Task: estimate the r2SCAN result for the (101) facet of BaTb₂PdO₅ [P4/mbm, tetragonal].
Answer: surface energy 1.4 J m⁻²

Task: estimate the r²SCAN+rVV10 result for the (201̄) facet of Nd₂NI₃ [C2/m, monoclinic].
Answer: surface energy 0.1 J m⁻²

Task: estimate the r2SCAN result for the (01-15) surface of Ca2Al3Si [R-3m].
Answer: surface energy 0.9 J m⁻²

Task: estimate the r2SCAN result for the (120) facet of cation-ordered wurtzite Zn₃WN₄.
Answer: surface energy 1.1 J m⁻²

Task: estimate the r2SCAN result for the (110) facet of AgZn₂BO₄ [I4̄, tetragonal].
Answer: surface energy 1.0 J m⁻²

Task: estimate the r2SCAN result for the (0001) facet of LiNbN₂ [R3̄m, rhombohedral].
Answer: surface energy 0.8 J m⁻²

Task: estimate the r2SCAN result for the (202̄3) facet of Ti₂Mn₃Si [P6₃/mmc, hexagonal].
Answer: surface energy 2.3 J m⁻²

Q: What does r²SCAN+rVV10 give for the (201̄) facet of Nb₃Te₄S₂ [C2/m, monoclinic]?
A: The surface energy is 0.2 J m⁻².